amorphous SiO2 with 4.1 OH per nm², band of the bend of OH bonded to Si (mixed with the motion of the slab's own bonds; Si-O stretch of OH bonded to Si; the 3rd highest in wavenumber of 4 such; one mode per cell) at the reacting site before the step O-H* + Hf(NEtMe)4 → O-Hf(NEtMe)3* + HNEtMe, 1.5 nm² cell; r2SCAN+rVV10 (remark: such values missed their lab check in r2SCAN+rVV10; one small patch, and a learned potential made the glass; less sure, as it couples to atoms that were held); harmonic wavenumber: 870 cm-1
bare (0001) facet of β-phase Si3N4, band of the symmetric C-H stretch of CH3 bonded to C (3 modes per cell) at the reacting site after the step Hf(NEtMe)4 → Hf(NEtMe)3* + NEtMe*, 1.5 nm² cell; r2SCAN+rVV10 (remark: such values missed their lab check in r2SCAN+rVV10; the product may have lower forms); harmonic wavenumber (intensity-weighted mean): 3014 cm-1; anharmonic wavenumber (Morse estimate): 2886 cm-1; harmonic wavenumber with D in place of H: 2164 cm-1
diamond cubic Si (Fd-3m), As on Si's site next to interstitial C, charge +1, C1 symmetry, local vibrational mode: the 2nd highest of 2, mainly a stretch of Si-C; r²SCAN; harmonic wavenumber: 918 cm-1; harmonic wavenumber (64-site cell, one k-point): 922 cm-1; harmonic wavenumber (¹³C in place of ¹²C at the defect's C): 892 cm-1; harmonic wavenumber (³⁰Si in place of ²⁸Si at a Si 1.74 Å from the defect's C): 911 cm-1
alpha-GaN, Sc at the Ga position neighboring an interstitial H atom, charge +1, Cs symmetry, local vibrational mode: the 3rd highest of 5, a bend or wag of H across its bond to N; r²SCAN; harmonic wavenumber: 965 cm-1
bixbyite In2O3 (Ia-3), C on O's site next to W on In's site, charge +1, C1 symmetry, local vibrational mode: the 2nd highest of 2, mostly of atoms other than the defect's C; HSE06 at r2SCAN's lattice (remark: its lab check passed, but had no case like this; may lie within the host's longitudinal optical band); harmonic wavenumber: 673 cm-1
hydroxylated α-Al2O3(0001) with a bridging OH density of 15.3 nm⁻², band of the bend of OH bonded to two Al (the 3rd highest in wavenumber of 3 such; one mode per cell) at the reacting site before the step O-H* + MoCl5 → O-MoCl4* + HCl, 1.4 nm² cell; r2SCAN+rVV10 (remark: such values missed their lab check in r2SCAN+rVV10; less sure, as it couples to atoms that were held); harmonic wavenumber: 759 cm-1; harmonic wavenumber with D in place of H: 603 cm-1
hydroxylated MgO(111), with 13.1 bridging OH per nm², band of the O-H stretch of OH bonded to three Mg (6 modes per cell) at the reacting site before the step O-H* + HfCl4 → O-HfCl3* + HCl, 0.9 nm² cell; PBEsol (remark: such values missed their lab check in r2SCAN+rVV10); harmonic wavenumber (intensity-weighted mean): 3822 cm-1
bare Cu(111), band of the symmetric Hf-Cl stretch of Cl bonded to Hf (one mode per cell) at the reacting site after the step HfCl4 → HfCl3* + Cl*, 0.9 nm² cell; PBEsol (remark: such values missed their lab check in r2SCAN+rVV10; the product may have lower forms); harmonic wavenumber: 359 cm-1
monoclinic HfO2 (P21/c), Mg on Hf's site next to N on O's site, charge 0, at a 3-fold site of O, C1 symmetry, local vibrational mode: the only one, mainly a stretch of O-N; RPBE at r2SCAN's lattice (remark: its lab check passed, but had no case like this); harmonic wavenumber: 1021 cm-1
4H-SiC, O at the C position neighboring an interstitial O atom, 4H polytype, charge +2, Cs symmetry, local vibrational mode: the 2nd highest of 2, in a phonon gap; r²SCAN (remark: its lab check passed, but had no case like this); harmonic wavenumber: 651 cm-1
AlN(10-10) fully covered with Al–NH2 and N–H groups (one adsorbate per top-layer Al or N), band of the bend of NH bonded to three Al (the higher in wavenumber of 2 such; one mode per cell) at the reacting site after the step N-H* + MoO2Cl2 → N-MoO2Cl* + HCl, 0.9 nm² cell; PBEsol (remark: the product may have lower forms); harmonic wavenumber: 1025 cm-1
gaseous BrNO, name: nitrosyl bromide; ωB97X-D3(BJ); harmonic wavenumber (mode 1 of 3 in ascending order): 295 cm-1; harmonic wavenumber (mode 2 of 3 in ascending order): 593 cm-1; harmonic wavenumber (mode 3 of 3 in ascending order): 1927 cm-1
wurtzite ZnO (P63mc), P on Zn's site, charge +3, C3v symmetry, local vibrational mode: the highest of 3 found about its light atoms, 2-fold degenerate; RPBE at r2SCAN's lattice (remark: its lab check passed, but had no case like this; further local modes may be missing); harmonic wavenumber: 920 cm-1
CuAu-I ordered InGaAs2, Si at the Ga position neighboring an interstitial H atom, In and Ga in alternate (001) planes (the real alloy is mostly random), charge 0, Cs symmetry, local vibrational mode: the 2nd highest of 5, a bend or wag of H across its bond to Si; r²SCAN; harmonic wavenumber: 897 cm-1; harmonic wavenumber (64-site cell, one k-point): 916 cm-1; harmonic wavenumber (D in place of the defect's H): 637 cm-1
Si0.5Ge0.5(100)-(2×1) at 1 ML H coverage (one H on each dimer atom), band of the bend of SiH bonded to two Ge and Si (2 modes per cell) at the reacting site before the step Si-H* + MoO2Cl2 → Si-MoO2Cl* + HCl, 1.2 nm² cell; PBEsol (remark: one random arrangement of the alloy); harmonic wavenumber (intensity-weighted mean): 577 cm-1
gaseous Ir(CO)⁺, triplet, cation of: carbonyliridium; ωB97X-D3(BJ); harmonic wavenumber (mode 1 of 4 in ascending order): 395 cm-1; harmonic wavenumber (mode 2 of 4 in ascending order): 396 cm-1; harmonic wavenumber (mode 3 of 4 in ascending order): 490 cm-1; harmonic wavenumber (mode 4 of 4 in ascending order): 2277 cm-1
germanium (100)-(2×1) surface with one OH group and one hydrogen atom per dimer and the groups lined up on one side of the row, band of the bend of GeH bonded to three Ge (2 modes per cell) at the reacting site before the step O-H* + Hf(NMe2)4 → O-Hf(NMe2)3* + HNMe2, 1.3 nm² cell; rev-vdW-DF2; harmonic wavenumber (intensity-weighted mean): 509 cm-1
monoclinic HfZrO4 (#7), Ta at the Hf position neighboring the O self-interstitial, polar orthorhombic phase, Hf and Zr in alternate (001) planes, charge +1, at a 3-fold site of O, C1 symmetry, local vibrational mode: the only one, mainly a stretch of O-O; PBEsol at r2SCAN's lattice (remark: its lab check passed, but had no case like this); harmonic wavenumber: 917 cm-1
monoclinic InGaZnO4 (#10), interstitial F atom neighboring an interstitial H atom, Ga and Zn ordered in rows, charge 0, C1 symmetry, local vibrational mode: the 4th highest of 6, mostly of atoms other than the defect's H and F; r²SCAN (remark: its lab check passed, but had no case like this); harmonic wavenumber: 806 cm-1; harmonic wavenumber (¹⁸O in place of ¹⁶O at an O 2.31 Å from the defect's F): 767 cm-1
monoclinic ZrO2 (#14), interstitial C atom, charge +2, C1 symmetry, local vibrational mode: the 2nd highest of 3, an asymmetric O-C-O stretch; PBEsol at r2SCAN's lattice (remark: its lab check passed, but had no case like this); harmonic wavenumber: 1171 cm-1